Computed values

[r2SCAN+rVV10] In3SeF7, O_F center (site 1 of 3) in a sheet, 1 out of 21: total spin moment per cell = 1 μB, max. atomic spin moment m_s = 0.195 μB
[LDA] ScTaCo2Bi2 (space group Pmn21) (remark: doubtful: it includes the strain energy of another functional's geometry): heat of formation = -0.34 eV atom⁻¹
[r2SCAN] (10-10) hexagonal Ti6PtGe2 surface (space group #189), 12.4 Å thick film: E_surf = 2.22 J m⁻²
[EAM (force field)] hexagonal TaCu2 (space group #191): C44 = 35.53 GPa, VRH Poisson's ratio = 0.331, longitudinal sound speed in the polycrystalline material = 4.088 km s⁻¹, aggregate shear-wave velocity V_S = 2.057 km s⁻¹, elastic-constant Debye temperature T_D = 286.9 K